ReLaK2N4 in I-4, no. 82
functional: TM
theoretical E_g (direct): 2.003 eV